Simulation summary

[r2SCAN] K2RuONCl5 (space group Pnma): minimum oxygen–nitrogen bond distance d_min = 1.14 Å, minimum ruthenium–nitrogen bond distance d_min = 1.72 Å, minimum ruthenium–chlorine bond distance d_min = 2.38 Å, minimum potassium–chlorine bond distance d_min = 3.22 Å
[r2SCAN] BaZn2Al4 (space group Cmmm): width of the photon-energy range with hyperbolic dispersion = 0.00 eV, average interband dielectric loss factor ε″ over the 800–2500 nm band = 43
[r²SCAN+U] Li4Cu3Cr3Te2O16 (space group P1): depth of the opposite-spin VBM below the overall VBM = 0.07 eV, absolute difference between majority- and minority-spin CBM energies = 1.04 eV
[r2SCAN] LaAu8Al4 (space group I4/mmm): imaginary part of the interband dielectric function at 0.5 eV = 81, imaginary part of the interband dielectric function at 0.75 eV = 59, imaginary part of the interband dielectric function at 1 eV = 54, imaginary part of the interband dielectric function at 1.25 eV = 33, imaginary part of the interband dielectric function at 1.5 eV = 26, imaginary part of the interband dielectric function at 2 eV = 17
[r²SCAN+rVV10] CaMgSe2 (space group Cmcm): ΔE_hull = 92 meV per atom, energy of cohesion = 4.17 eV per atom, D_calc = 3.67 g/cc
[r2SCAN] CaAg2SnF8 (space group P2/m): zz component of the Sn electric-field-gradient tensor in its principal axis system = 13.4 ×10²¹ V/m², asymmetry parameter η of the Sn EFG tensor = 0.12
[r2SCAN] AgNiS4 (space group P2/c): maximum ρλ over the transport axes = 37.5 ×10⁻¹⁶ Ω m²
[HSE06] CuVP2S6 (space group P1): calculated E_gap = 1.91 eV
[r2SCAN] Sr3Pd4P4 (space group Pmmm): wavelength of the dip in reflectivity = 550 nm, reflectance R(λ_dip) = 32 %
[r2SCAN] epsilon-Cu3Sb: shear modulus G = 25.2 GPa, elastic modulus = 69.5 GPa, Poisson's ratio = 0.38, D_calc = 8.88 g/cc, bulk modulus of elasticity = 85.2 GPa, A^U = 2.5
[r2SCAN] Zr2NiPdCu2Ga2 (space group P-4m2): E_f = -0.50 eV per atom
[r2SCAN] Sc2MgIr2 (space group Immm): average interband dielectric loss factor ε″ over the 800–2500 nm band = 29
[r2SCAN] CoPt4 (space group I4/m): total magnetic moment per atom = 0.74 μ_B/atom
[r²SCAN shifted to the HSE06 gap + SOC] RbBiZnF6 (space group P-31c): direct-transition absorption onset at α = 1 × 10⁴ cm⁻¹ = 5.52 eV, calculated absorption edge offset above Eg = 0.18 eV, direct-transition absorption onset at α = 10 × 10⁴ cm⁻¹ = 5.52 eV, α_direct at λ = 589 nm = 0.00 per μm, η_max of an ideal 0.5 μm thick solar cell (direct transitions only) = 0.0 %
[r²SCAN+U] Mn2CrO6 (space group P-31m): minimum manganese–oxygen bond distance d_min = 1.88 Å, minimum chromium–oxygen bond distance d_min = 1.94 Å
[r²SCAN+rVV10] PdS2Cl6 (space group P-1): ΔE_hull = 4 meV per atom, energy of cohesion = 2.52 eV per atom, D_calc = 2.85 g/cc
[r2SCAN] Mg3Cu4Ge2 (space group P-62m): number of 3d electrons per copper atom in filled states = 9.8, centre of gravity of the occupied Cu 3d states with respect to the Fermi energy = -3.16 eV, number of 4s electrons per germanium atom in filled states = 1.7, centre of gravity of the occupied Ge 4s states with respect to the Fermi energy = -8.69 eV, number of 4p electrons per germanium atom in filled states = 3.9, centre of gravity of the occupied Ge 4p states with respect to the Fermi energy = -3.00 eV
[r²SCAN + SOC] LaYS3 (space group P21/m): magnitude of the valence-band spin splitting = 0.00 meV, valence-band spin-splitting constant = 0.00 eV Å, CB spin splitting = 0.00 meV, spin-splitting coefficient α for conduction electrons = 0.00 eV Å
[r2SCAN] Li2AgCaF8 (space group C2/m): a-axis electron effective mass = 2.0 m_0
[r2SCAN] Ba(XeF2)5(AsF6)2 (space group Fmmm): linear pressure coefficient of Eg = -113 meV/GPa, calculated bandgap volume deformation potential αV = 2.01 eV, calculated aV (lowest direct gap) = 2.83 eV, bulk modulus of elasticity = 17.8 GPa
[r²SCAN shifted to the HSE06 gap] K2NbO2F3 (space group Pnma): RI at 589 nm (along a) = 1.62, refractive index n along [010] at λ = 589 nm = 1.69, real part of the refractive index for E ∥ c at 589 nm = 1.73
[r2SCAN] La2RuCu (space group Amm2): abs(CQ) for Cu = 25.3 MHz, highest NQR transition frequency for Cu = 13.8 MHz
[r²SCAN+rVV10 shifted to the HSE06 gap] FrSnSb (space group P63mc): calculated absorption edge offset above Eg = 0.08 eV, direct-transition absorption onset at α = 10 × 10⁴ cm⁻¹ = 1.75 eV, α_direct at λ = 589 nm = 25 per μm, η_max of an ideal 0.5 μm thick solar cell (direct transitions only) = 10.1 %
[r²SCAN + SOC] RbCuMgSe2 (space group Cmme): magnitude of the valence-band spin splitting = 0.00 meV, valence-band spin-splitting constant = 0.00 eV Å, CB spin splitting = 0.00 meV, spin-splitting coefficient α for conduction electrons = 0.00 eV Å